r2SCAN + spin-orbit coupling run on hexagonal K5AuP2 (P63/mmc, No. 194) (remark: The undoped crystal's own electrons and holes change the coefficient by 10 μV/K or more up to 10¹⁸ per cm³ at 600 K and up to 10¹⁹ at 900 K, and the second set's often at heavier doping and lower temperature too. Those values, of which some even have their sign reversed, hang on the gap, and on giving electrons and holes the same relaxation time. r2SCAN usually makes a gap too narrow. HSE06 gives these bands a gap of 1.23 eV) finished: undoped a-axis Seebeck coefficient at 600 K = -572 μV K⁻¹, undoped a-axis Seebeck coefficient at 900 K = -396 μV K⁻¹, intrinsic S_cc(600 K) = -716 μV K⁻¹, intrinsic S_cc(900 K) = -501 μV K⁻¹
r2SCAN + spin-orbit coupling run on orthorhombic C8H6CdCl2N4 (Cmcm, No. 63) finished: thermopower S (undoped, T = 900 K) = -276 μV K⁻¹